First-principles data

Task: estimate the B3LYP-D4/C-PCM with 12 explicit outer waters result for the neutral complex [Ce(C₂O₄)₂(H₂O)₅] in water (capped square antiprismatic, singlet, ligand bound by 4 carboxyl O; ligand, in any protonation state: oxalate).
Answer: mean bond length from Ce to the ligand's carboxyl O 2.354 Å, mean bond length from Ce to water 2.533 Å, number of hydrogen bonds donated to the outer waters 8 and number of hydrogen bonds accepted from the outer waters 6